## Ge2O7Sb2 [C2/m, #12]
r²SCAN results
formation energy: -1.56 eV atom⁻¹

## Bi4GeS7 [Cm, #8], neutral S_i defect, relative to the pure elements, supercell of 36 atoms
r2SCAN+rVV10 results
energy of formation: 0.76 eV

## magnesium hafnium indium nitride (MgHf4InN2) [P-6m2, #187]
MVS results
mean density of states in a window of roughly ±0.2 eV centred on EF: 0.389 states/eV per atom

## In3GaAl2As2Sb4 [P1]
r²SCAN results
directional harmonic mean hole mass ⟨1/mh*⟩⁻¹: 0.102 m_0
median energy of optical excitations: 3.540 eV
ΔE_mix vs. Cm Ga2AlAsSb2 and Cm In2AlAsSb2: 0.286 meV atom⁻¹

## Al5GeIn6P10Sb2 [Cm, #8], large pair separation
r²SCAN results
mean density of states in a window of roughly ±0.4 eV centred on EF: 0.111 states/eV per atom

## AsP [P21/m, #11], Si_As defect, 1/16 substitution
r2SCAN+D3(BJ) results
mean density of states in a window of roughly ±0.4 eV centred on EF: 0.118 states/eV per atom

## In2NOY6 [Fm-3m, #225], neutral Vac_Y defect, relative to the pure elements, supercell of 40 atoms
GGA-PBEsol results
energy of formation: 1.79 eV

## Pb4GeTe5 [I4], (110) surface, 7.1 Å film
HSE results
specific surface energy: 0.23 J m⁻²